At the DFT-HSE06 level, KAlTe2 [P42/m] shows a theoretical band gap Eg of 2.72 eV.